1. Pt2CuAu (space group I4/mmm): GGA-PBEsol density of states within about 0.2 eV of the Fermi level 0.897 states/eV per atom, mean Fermi velocity 3.765 10⁵ m/s, shear modulus (Hill average) 45.76 GPa, Young's modulus (Hill average) 128.6 GPa, elastic constant C11 261.2 GPa, elastic constant C12 225.9 GPa
2. intermetallic VRhZn (space group P4/nmm), under biaxial strain of -3% in the (001) plane: HSE06 hybrid DFT (remark: doubtful: the average over energy may be far from the value at the Fermi level itself, and can even change the other way) density of states within about 0.2 eV of the Fermi level 0.353 states/eV per atom
3. Y$_2$BiO$_2$ (yttrium bismuth oxide) (space group I4/mmm), +4.5% strain along the [100] axis, no transverse cell relaxation: r2SCAN+SOC density of states within about 0.2 eV of the Fermi level 0.137 states/eV per atom, uniaxial stress, positive in tension 5.383 GPa
4. intermetallic NbAgCo$_4$ (space group F$\bar{4}$3m): HSEsol density of states within about 0.2 eV of the Fermi level 0.504 states/eV per atom, spin polarisation near the Fermi level -42.63 %, largest spin moment on one atom 2.028 μB
5. Co$_2$ZrGe$_2$ (cobalt zirconium germanide) (space group I4/mmm), under biaxial strain of -0.8% in the (110) plane: r2SCAN-L density of states within about 0.2 eV of the Fermi level 0.614 states/eV per atom
6. intermetallic MnPd$_2$Pb (space group Fm$\bar{3}$m), under biaxial strain of +1.2% in the (001) plane: HSE06 hybrid DFT density of states within about 0.2 eV of the Fermi level 0.344 states/eV per atom, spin polarisation near the Fermi level -1.66 %, largest spin moment on one atom 4.571 μB, energy relative to the unstrained cell 1.274 meV/atom, mean in-plane stress, positive in tension 0.930 GPa
7. Ti$_6$N (titanium nitride) (space group P$\bar{3}$1m): optB88-vdW density of states within about 0.2 eV of the Fermi level 0.879 states/eV per atom
8. Zr5Ag (space group P4/mmm): r2SCAN meta-GGA density of states within about 0.2 eV of the Fermi level 1.052 states/eV per atom, Drude plasma energy (mean over directions) 3.739 eV, Drude plasma energy (in the basal plane) 4.139 eV, Drude plasma energy (along c) 2.770 eV, resistivity times mean free path, ρλ (mean over directions) 12.84 10⁻¹⁶ Ω m², resistivity times mean free path, ρλ (in the basal plane) 10.25 10⁻¹⁶ Ω m²
9. ordered Au$_2$Te$_{0.5}$Se$_{2.5}$ (space group I4/m): GGA-PBEsol density of states within about 0.2 eV of the Fermi level 0.421 states/eV per atom
10. In$_3$NAs$_2$ (space group P3m1), uniaxially strained by -3% along [0001]: optB88-vdW density of states within about 0.2 eV of the Fermi level 0.115 states/eV per atom
11. intermetallic TiCu$_3$ (space group Pm$\bar{3}$m): HSE12s density of states within about 0.2 eV of the Fermi level 0.562 states/eV per atom, spin polarisation near the Fermi level 31.19 %, largest spin moment on one atom 1.588 μB
12. intermetallic AuCd$_5$ (space group P$\bar{6}$2m): GGA-PBEsol density of states within about 0.2 eV of the Fermi level 0.205 states/eV per atom
13. LuNi$_2$B$_2$C (lutetium nickel borocarbide) (space group I4/mmm), +1.5% strain along the [001] axis, no transverse cell relaxation: SCAN density of states within about 0.2 eV of the Fermi level 0.491 states/eV per atom, energy relative to the unstrained cell 2.935 meV/atom, uniaxial stress, positive in tension 5.757 GPa
14. MnZnGe (space group P4/nmm): r2SCAN meta-GGA (remark: not the ground state) density of states within about 0.2 eV of the Fermi level 0.413 states/eV per atom, spin polarisation near the Fermi level -7.51 %, largest spin moment on one atom 3.463 μB
15. intermetallic Re$_3$Ga (space group Fm$\bar{3}$m), in the unit cell of Mn$_3$Ga: DFT-LDA density of states within about 0.2 eV of the Fermi level 0.695 states/eV per atom
16. intermetallic Zr$_3$AuZn$_2$ (space group P4mm): r2SCAN meta-GGA density of states within about 0.2 eV of the Fermi level 0.422 states/eV per atom, Drude plasma energy (mean over directions) 2.714 eV, Drude plasma energy (in the basal plane) 3.224 eV, Drude plasma energy (along c) 1.144 eV, resistivity times mean free path, ρλ (mean over directions) 27.30 10⁻¹⁶ Ω m², resistivity times mean free path, ρλ (in the basal plane) 19.90 10⁻¹⁶ Ω m²